According to r2SCAN, Ti2RhAu (P4/mmm) has an elastic constant C11 of 264 GPa, an elastic constant C12 of 96.9 GPa, an elastic constant C13 of 148 GPa, an elastic constant C33 of 232 GPa, an elastic constant C44 of 68.1 GPa and an elastic constant C66 of 44.5 GPa.